First-principles data

Calculations on Ti diffusion along the Σ5 (001) twist grain boundary in bcc Mo with GGA-PBEsol (remark: the same calculation in r2SCAN missed its lab check) yield an activation energy including any defect formation (along [310]) of 2.68 eV, an activation energy including any defect formation (along [-130]) of 2.68 eV, an activation energy in the easiest direction minus the bulk's of -1.71 eV and an activation energy in the easiest direction minus the bulk's, plus the segregation energy of -1.53 eV.
Calculations on Pd3Be [#63] ((001) single crystal, transport along [100], fully diffuse surface scattering (p = 0)) with r2SCAN + a Boltzmann size-effect model (remark: not checked against measurements; its bulk resistivity comes from a calculation that missed its lab check) yield a square-wire resistivity at 295 K (5 nm wide) of 10.6 μΩ cm, a square-wire resistivity at 295 K (10 nm wide) of 7.49 μΩ cm and a square-wire resistivity at 295 K (20 nm wide) of 5.78 μΩ cm.
With r2SCAN+rVV10, we obtain for the etch step *GaF + HF(g) → *GaF-F + H (on 1 As) (HF splitting its H-F bond; once the site has reacted with 1 HF) on bare GaAs(110) slab (1.35 nm² surface cell) (remark: its k-points omit Γ, so the gap may be too wide) a highest occupied level of the slab (before the step, relative to vacuum) of -5.75 eV and a lowest unoccupied level of the slab (before the step, relative to vacuum) of -4.03 eV.
With HSE06 on r2SCAN geometries, we obtain for an O atom (bonded to 2 Ga and 1 Zn at 1.83 to 2.05 Å) (the higher in coupling of 2 such) in amorphous Ga-Zn oxide (Ga:Zn = 5:1) (defect-free, quenched sample 4) (remark: such values missed their lab check; a learned potential made the glass) a quadrupole coupling C_Q of ¹⁷O of 5.37 MHz.
Calculations on interstitial N at the coincidence interface of C54 TiSi2(001) with Si-terminated 3C-SiC(111) (one solute atom per 0.59 nm², matched at 3:7 surface cells, rotated by 10.7°, SiC strained by 1.6% and 1%, with a the shortest axis and c the longest) with GGA-PBEsol (remark: the same calculation in r2SCAN missed its lab check; an idealized interface, with no sites tried inside the SiC; may depend strongly on the coverage) yield a Rice-Wang change in the work of separation per solute atom (negative if embrittling) (solute on the TiSi2 fracture surface) of -0.19 eV.
Calculations on an O atom (bonded to 1 In, 1 Ga and 1 Zn; to 1 In, 2 Ga and 1 Zn without the defect; 3.03 Å from the defect) at an O vacancy (charge +2; the missing O was bonded to 1 In, 2 Ga and 1 Zn; nearest metals In at 2.0 Å, Ga at 2.0 Å, Zn at 2.2 Å, Ga at 2.4 Å and Ga at 3.4 Å) in amorphous 2:3:1 indium-gallium-zinc oxide with LAK on r2SCAN geometries (remark: such values missed their lab check; a learned potential made the glass; includes a lasting rearrangement of the glass) yield a quadrupole coupling C_Q of ¹⁷O of 3.77 MHz.
With rev-vdW-DF2, we obtain for the reaction AlH3(N(CH3)3)* → AlH2(N(CH3)3)* + H* on Al/Ni-terminated NiAl(110) precovered with 3.0 Me-amd per nm² (1.64 nm² cell, Me-amd: N,N'-dimethylacetamidinate) (remark: getting through the layer probably has a higher barrier) a Al-H distance in the transition state (breaking bond) of 2.39 Å, a magnitude of the transition state's imaginary frequency (rigid slab) of 253 cm-1, a net Bader charge on the adsorbate in the transition state of -0.02 e and a zero-point correction to the forward barrier of 0.02 eV.
Calculations on La on Al's site next to Zr on Al's site in α-Al2O3 [R-3c] (charge -1, spin 1, about C1 symmetry, nucleus: Zr with 6 O at 2.08 to 2.24 Å, part of the defect and with the most spin) with PBEsol on HSE06 geometries (remark: hardly checked against measurements for such a metal; much of the isotropic part may be the PAW potential's error; the isotropic part is numerically unsure by about 3 MHz; the orbital term is left out, and may be large; the isotropic part lacks core polarization) yield an isotropic ⁹¹Zr hyperfine coupling a of 38.9 MHz.